r2SCAN meta-GGA predicts that the (112) surface plane of AgO₆PtTe (C2/c, monoclinic) (terminated by 2 O over 2 O and PtTe, from the bulk band edges) has an electron affinity χ of 6.5 eV. HSE06 hybrid DFT predicts that the (001) surface plane of K₂HgCl₄·H₂O (Pbam, orthorhombic) (terminated by K₂Cl₂ over HgO, from the bulk band edges) has an electron affinity χ of 2.7 eV. r2SCAN meta-GGA predicts that the (0001) surface plane of F₆RhZn (R3̄, rhombohedral) (terminated by a half-occupied layer of Zn over 3 F, from the bulk band edges) has an electron affinity χ of 8.2 eV. HSE06 hybrid DFT predicts that the (010) surface plane of F₁₁OV₄ (P1, triclinic) (terminated by 2 F over V₂F₂, from the bulk band edges) has an electron affinity χ of 5.6 eV. r2SCAN meta-GGA predicts that the (100) surface of Ba4Zr3TiO12 (I4mm) (ending in Ba4O4 over Zr3TiO8, from the bulk band edges) has an electron affinity χ of 0.6 eV. As measured, SnO2 (P42/mnm) has an electron affinity of 4.9 eV. HSE06 hybrid DFT predicts that the (110) surface of rutile SnO2 (P42/mnm) (ending in O over Sn2O2, from the bulk band edges) has an electron affinity χ of 6.3 eV. r2SCAN+rVV10 predicts that the (010) surface of (H3O)Al(H5O2)F5·2H2O (Pc) (ending in AlF4 over 6 H, from the bulk band edges) has an electron affinity χ of 1.8 eV. r2SCAN meta-GGA predicts that the (121) surface plane of AlNa₃P₂ (Ibam, orthorhombic) (terminated by Na over Na and NaAl, from the bulk band edges) has an electron affinity χ of 1.4 eV. r2SCAN+U gives the (101̄1) surface plane of Cl₈Mn₃Na₂ (R3̄m, rhombohedral) (terminated by Na over 2 Cl, from the bulk band edges) an electron affinity χ of 2.4 eV. r2SCAN meta-GGA predicts that the (101̄) surface plane of Ca₄GaNbO₈ (P2₁/c, monoclinic) (terminated by NbO₂ over Ca, from the bulk band edges) has an electron affinity χ of 2.5 eV. HSE06 hybrid DFT predicts that the (110) surface plane of MoO₇Sc₃ (C222₁, orthorhombic) (terminated by O over 2 O, from the bulk band edges) has an electron affinity χ of 5.0 eV. HSE06 hybrid DFT predicts that the (001) surface plane of Mg₂S₄SeZn₃ (I4̄m2, tetragonal) (terminated by a half-occupied layer of Zn over S, Zn, S and Mg, from the bulk band edges) has an electron affinity χ of 3.1 eV.